Task: estimate the r²SCAN with half a core hole result for an O atom (neighbours Ga at 1.88 Å (which has 4 O), Zn at 2.06 Å (6 O), Ga at 2.15 Å (5 O), In at 2.18 Å (5 O)) in amorphous InGaZnO4 (defect-free, quenched sample 7, 1 eV broadening, energy scale calibrated to ZnO's measured peak) (remark: such values missed their lab check; a learned potential made the glass).
Answer: onset energy of the oxygen K-edge NEXAFS spectrum at the 0.25 Mb level 531.97 eV, centroid energy of the O K-edge absorption spectrum between 528 and 548 eV 539.01 eV, photon energy of the 1st of 5 absorption maxima at the oxygen K edge 534.0 eV, photon energy of O K-edge absorption peak 2 of 5 536.9 eV, E$_{peak}$ (O K-edge absorption, peak 3 of 5) 540.0 eV and 4th peak energy in O K-XANES (of 5 peaks) 541.9 eV